Simulation summary

We ran r2SCAN+rVV10 on TlIrTeBr2 (space group C2/m) and found that its formation energy is -0.54 eV/atom.

We ran r2SCAN+rVV10 on SrSnF4 (space group P4/nmm) and found that its exfoliation energy is 20.5 meV/Å², its depth of a free layer's highest filled level below the vacuum's is 6.00 eV, its net moment of a free layer is 0 μB per nm², its calculated excess of a free layer's least direct gap over its band gap is 0.41 eV and its calculated excess of a free layer's band gap over the crystal's is 0.79 eV.

We ran r2SCAN meta-GGA on Li5AgO4 (space group C2/m) and found that its formation energy is -1.42 eV/atom.

We ran r2SCAN meta-GGA on Co3NbTaW2 (space group P6/mmm, #191) and found that its volume is 13.8 Å³/atom.